Computed values

Calculations on the initial uptake of B2H6 with no inhibitor on bare Si(100), with buckled dimers (p(2×2)) versus amorphous HfO2 with 6.7 OH per nm² (precursor at 10 Pa) with transition-state theory on rev-vdW-DF2//r²SCAN+rVV10 (no better than guessing on published processes) (remark: this method missed its lab check on sticking probabilities; first steps on ideal surfaces, not a film's selectivity; one patch of a glass that a learned potential made; the limits are for a further step that takes 1 s or no time; this approach missed its lab check on selectivity; uptake on HfO2 may be too low; uptake on bare Si may be too low) yield a lower limit of log₁₀[r_uptake(bare Si)/r_uptake(HfO2)] at 400 °C of 0.9, a lower limit of log₁₀[r_uptake(bare Si)/r_uptake(HfO2)] at 500 °C of -0.7, a lower limit of log₁₀[r_uptake(bare Si)/r_uptake(HfO2)] at 600 °C of -1.9, an upper bound on log10 of the ratio of the uptake rate on bare Si to that on HfO2 at 400 °C of 4.2, an upper bound on log10 of the ratio of the uptake rate on bare Si to that on HfO2 at 500 °C of 3.8 and an upper bound on log10 of the ratio of the uptake rate on bare Si to that on HfO2 at 600 °C of 3.5.